| formula | space group | case | method | remark | ionization energy [eV] |
|---|---|---|---|---|---|
| ErBi2O4Cl(001) surface | P4/mmm | terminated by half a layer of Cl over Bi, from the bulk band edges | DFT-r2SCAN | 4f levels left out | 6.94 |
| Zn2SnGeN4(101) surface | I-4 | terminated by half a layer of Zn over N and Zn, from the bulk band edges | DFT-HSE06 | - | 6.46 |
| CdZnSe2(101) surface | I-42d | terminated by half a layer of Se over Zn, from the bulk band edges | DFT-HSE06 | - | 6.82 |
| Sr3ScCrO6(11-20) surface | R-3c | terminated by 2 Sr over 2 O, from the bulk band edges | r2SCAN+U | - | 3.00 |
| yttrium carbodiimide(11-20) surface | R-3c | terminated by CN2 (out of CN4) over 2 N (out of CN4) and 2 C, from the bulk band edges | DFT-HSE06 | - | 7.85 |
| BaCr2(P2O7)2(01-1) surface | P-1 | terminated by O (out of CrO) over Cr (out of CrO) and O, from the bulk band edges | DFT-HSE06 | - | 7.66 |
| Cu3VTe3Se | R3m | (10-11) surface, ending in half a plane of Cu over Te, from the bulk band edges | DFT-HSE06 | - | 4.59 |
| InNb3O9(10-2) surface | P21 | terminated by 2 O over 2 O and O, from the bulk band edges | DFT-r2SCAN | - | 7.97 |